Calculated properties

formula	system	method	remark	result
Cl-terminated Si(111) (initially one Cl per surface Si) with 0.9 Cl atoms per nm² replaced by F	recoil ejection of F from the surface, kick along the outward normal to the F atom, which has 1 F-Si bond to the surface and lies 0.46 Å below the highest atom, 1.15 nm² cell at 0 K	PBEsol on r²SCAN geometries	the same calculation in r2SCAN missed its lab check on differences between elements' cohesive energies	ΔE for removal of neutral F to infinity (all atoms frozen) 6.09 eV
amorphous HfO2 with 6.7 OH per nm²	recoil ejection of Hf(OH) from the surface, kick along the outward normal to the group Hf(OH) as a whole, which has 5 Hf-O bonds to the surface and whose Hf lies 3.64 Å below the highest atom, 1.19 nm² cell at 0 K	RPBE on r²SCAN geometries	not checked against measurements; a learned potential made the glass	neutral Hf(OH) removal energy at frozen geometry 17.47 eV